Computed values

Calculations on a-(HfO<sub>2</sub>)<sub>0.59</sub>(SiO<sub>2</sub>)<sub>0.41</sub> with r2SCAN with HSE06's shift (remark: a learned potential made the glass) yield a calculated E<sub>g</sub> (Tauc) of 5.90 eV and a refractive index at 633 nm of 1.840.

Calculations on amorphous Sn40In27Zr26W7 oxide with r2SCAN with HSE06's shift (remark: a learned potential made the glass) yield a calculated E<sub>g</sub> (Tauc) of 3.42 eV and a refractive index at 633 nm of 2.107.

Calculations on a-(SiO<sub>2</sub>)<sub>0.857</sub>(B<sub>2</sub>O<sub>3</sub>)<sub>0.143</sub> with r2SCAN with HSE06's shift (remark: a learned potential made the glass) yield a calculated E<sub>g</sub> (Tauc) of 8.29 eV and a refractive index at 633 nm of 1.458.

With r2SCAN with HSE06's shift, we obtain for a-Si<sub>0.72</sub>Ca<sub>0.17</sub>B<sub>0.11</sub>O<sub>0.562</sub>N<sub>0.809</sub> (remark: a learned potential made the glass) a calculated E<sub>g</sub> (Tauc) of 4.93 eV and a refractive index at 633 nm of 1.810.

Calculations on a-(SiO<sub>2</sub>)<sub>0.674</sub>(MgO)<sub>0.29</sub>(B<sub>2</sub>O<sub>3</sub>)<sub>0.036</sub> with r2SCAN with HSE06's shift (remark: a learned potential made the glass) yield a calculated E<sub>g</sub> (Tauc) of 6.41 eV and a refractive index at 633 nm of 1.530.

With r2SCAN with HSE06's shift, we obtain for a-Si<sub>0.65</sub>Ba<sub>0.35</sub>O<sub>1.023</sub>N<sub>0.418</sub> (remark: a learned potential made the glass) a calculated E<sub>g</sub> (Tauc) of 4.98 eV and a refractive index at 633 nm of 1.767.

With r2SCAN with HSE06's shift, we obtain for amorphous Hf85Si15 oxynitride with 22% N (remark: a learned potential made the glass) a calculated E<sub>g</sub> (Tauc) of 3.99 eV and a refractive index at 633 nm of 2.171.

With r2SCAN with HSE06's shift, we obtain for a-Si<sub>0.95</sub>Ca<sub>0.05</sub>O<sub>0.386</sub>N<sub>1.043</sub> (remark: a learned potential made the glass) a calculated E<sub>g</sub> (Tauc) of 4.80 eV and a refractive index at 633 nm of 1.907.

With r2SCAN with HSE06's shift, we obtain for amorphous Si58Al29Y13 oxide (remark: a learned potential made the glass) a calculated E<sub>g</sub> (Tauc) of 6.61 eV and a refractive index at 633 nm of 1.578.

Calculations on a-Si<sub>0.58</sub>Ca<sub>0.28</sub>Zr<sub>0.14</sub>O<sub>1.546</sub>N<sub>0.116</sub> with r2SCAN with HSE06's shift (remark: a learned potential made the glass) yield a calculated E<sub>g</sub> (Tauc) of 5.09 eV and a refractive index at 633 nm of 1.695.

Calculations on a-(SiO<sub>2</sub>)<sub>0.72</sub>(BaO)<sub>0.28</sub> with r2SCAN with HSE06's shift (remark: a learned potential made the glass) yield a calculated E<sub>g</sub> (Tauc) of 6.36 eV and a refractive index at 633 nm of 1.605.

Calculations on a-(Nb<sub>2</sub>O<sub>5</sub>)<sub>0.95</sub>(La<sub>2</sub>O<sub>3</sub>)<sub>0.05</sub> with r2SCAN with HSE06's shift (remark: a learned potential made the glass) yield a calculated E<sub>g</sub> (Tauc) of 4.14 eV.

With r2SCAN with HSE06's shift, we obtain for a-(SiO<sub>2</sub>)<sub>0.58</sub>(MgO)<sub>0.42</sub> (remark: a learned potential made the glass) a calculated E<sub>g</sub> (Tauc) of 5.88 eV and a refractive index at 633 nm of 1.568.

With r2SCAN with HSE06's shift, we obtain for a-Ge<sub>31</sub>Te<sub>33</sub>S<sub>36</sub> (at.%) (remark: a learned potential made the glass; this method failed a lab check: Tauc gap, between like materials) a calculated E<sub>g</sub> (Tauc) of 0.885 eV.

With r2SCAN with HSE06's shift, we obtain for a-Si<sub>0.91</sub>Mg<sub>0.09</sub>O<sub>1.228</sub>N<sub>0.454</sub> (remark: a learned potential made the glass) a calculated E<sub>g</sub> (Tauc) of 5.35 eV and a refractive index at 633 nm of 1.655.

Calculations on amorphous Al58La16Mg14Ti12 oxide with r2SCAN with HSE06's shift (remark: a learned potential made the glass) yield a calculated E<sub>g</sub> (Tauc) of 4.75 eV and a refractive index at 633 nm of 1.821.